Calculated properties

GGA-PBEsol run on trigonal LaYGa2Si2 (space group P-3m1, trigonal), constrained to the LaYGa2Al2 lattice finished: product of resistivity and electron mean free path along the c direction = 30.42 10⁻¹⁶ Ω m²
r²SCAN run on NbFe4 (space group I4/mmm) finished: formation enthalpy = 0.0 eV atom⁻¹
r2SCAN+SOC run on tetragonal ordered Mg0.5Hg0.5Te (space group I-42d, tetragonal), pressure: 2 GPa finished: volume = 33 Å^3/atom
BEEF-vdW run on trigonal Pb2SnSSe2 (space group P-3m1, trigonal) finished: elastic stiffness coefficient c33 = 70.75 GPa, elastic stiffness coefficient c44 = 39.24 GPa, ν_VRH = 0.252, aggregate compressional wave velocity V_P = 3.472 km s⁻¹, polycrystalline transverse sound velocity = 2.000 km s⁻¹, θ_D from elastic constants = 214.8 K